Simulation summary

When an Al_Ni center in tetragonal Ni4ZrAs2 in P4_2/mnm, no. 136 (12.5% Al-doped) is calculated with r2SCAN, the density of states within about 0.4 eV of the Fermi energy is 0.533 states/eV per atom.
We ran PBE+D3(BJ) on a neutral Bi_Se center (3-fold site) in rhombohedral Bi3Se4 in R-3m, no. 166 (28-atom simulation cell) and found that its density of states within about 0.4 eV of the Fermi energy is 0.278 states/eV per atom.
We ran PBEsol on orthorhombic NbPS in Immm, no. 71 (remark: doubtful) and found that its density of states within about 0.4 eV of the Fermi energy is 0.518 states/eV per atom.
When HfNbAlC in P-3m1 is calculated with r2SCAN, the density of states within about 0.4 eV of the Fermi energy is 0.320 states/eV per atom.
When orthorhombic ordered Sn0.375Ge0.625 in Amm2, no. 38 is calculated with PBEsol, the density of states within about 0.4 eV of the Fermi energy is 0.132 states/eV per atom.
When an Al_Si center in cubic Si4Ge3C in P-43m, no. 215 (6.25% Al-doped) is calculated with PBEsol, the density of states within about 0.4 eV of the Fermi energy is 0.175 states/eV per atom.
We ran PBE on tetragonal FeNi in P4mm, no. 99 and found that its density of states within about 0.4 eV of the Fermi energy is 0.891 states/eV per atom, its spin polarization ratio near the Fermi energy is -41.25 % and its highest spin magnetic moment among all atomic sites is 2.650 μB. Measurements on Fe0.5Ni0.5 (alloy, Fm-3m) find an ordered moment of 2.6 μB (for Fe, neutron diffraction and magnetometry).
We ran PBEsol on Hf substituting for Zr (site 1 of 2) in Zr3NbC4 in R-3m (1 in 12) and found that its density of states within about 0.4 eV of the Fermi energy is 0.244 states/eV per atom.
We ran r2SCAN on an O_C center in hexagonal NbHfCN in P-6m2, no. 187 (on 1 of 8 sublattice sites) and found that its density of states within about 0.4 eV of the Fermi energy is 0.259 states/eV per atom.
When an O_C center in cubic Hf4C3N in Pm-3m, no. 221 (on 1 of 12 sublattice sites) is calculated with PBE, the density of states within about 0.4 eV of the Fermi energy is 0.180 states/eV per atom.
When a Mo_Ti center in orthorhombic TaTiSi4 in F222, no. 22 (on 1 of 6 sublattice sites) is calculated with r2SCAN, the density of states within about 0.4 eV of the Fermi energy is 0.294 states/eV per atom.
When monoclinic Ag2Pt2Mo3W in Pm, no. 6 is calculated with PBEsol, the density of states within about 0.4 eV of the Fermi energy is 0.815 states/eV per atom.